Computed values

Task: estimate the r²SCAN result for magnesium nickel germanide (MgNiGe) (Pnma).
Answer: avg. Bader vol. (Mg) 5.9 Å^3, avg. Bader vol. (Ni) 16.5 Å^3 and avg. Bader vol. (Ge) 22.5 Å^3

Task: estimate the r²SCAN result for Pd₂ZrIn intermetallic (Fm-3m).
Answer: avg. Bader vol. (Pd) 20.0 Å^3, avg. Bader vol. (Zr) 13.7 Å^3 and avg. Bader vol. (In) 17.6 Å^3

Task: estimate the r²SCAN result for FeNi₄Pt₄ intermetallic (I4/mmm).
Answer: avg. Bader vol. (Fe) 9.5 Å^3, avg. Bader vol. (Ni) 10.3 Å^3 and avg. Bader vol. (Pt) 16.5 Å^3

Task: estimate the r²SCAN result for Mn4TiS8 (R-3m).
Answer: avg. Bader vol. (Mn) 9.8 Å^3, avg. Bader vol. (Ti) 9.1 Å^3 and avg. Bader vol. (S) 24.2 Å^3

Q: What does r2SCAN+rVV10 give for calcium yttrium telluride (Ca₄YTe₅) (I4/mmm)?
A: The avg. Bader vol. (Ca) is 14.6 Å^3, the avg. Bader vol. (Y) is 17.8 Å^3 and the avg. Bader vol. (Te) is 46.9 Å^3.

Task: estimate the r²SCAN result for ScAuAs₂O₇ (C2).
Answer: avg. Bader vol. (Au) 22.0 Å^3, avg. Bader vol. (Sc) 8.6 Å^3, avg. Bader vol. (As) 7.5 Å^3 and avg. Bader vol. (O) 14.4 Å^3

Task: estimate the r²SCAN result for cesium uranium vanadium oxide (CsUVO₆) (P2₁/c).
Answer: avg. Bader vol. (Cs) 36.8 Å^3, avg. Bader vol. (U) 14.2 Å^3, avg. Bader vol. (V) 7.1 Å^3 and avg. Bader vol. (O) 16.4 Å^3

Q: What does r2SCAN+rVV10 give for C₃₀H₁₄F₁₀ (P-1)?
A: The avg. Bader vol. (C) is 9.7 Å^3, the avg. Bader vol. (H) is 6.3 Å^3 and the avg. Bader vol. (F) is 15.3 Å^3.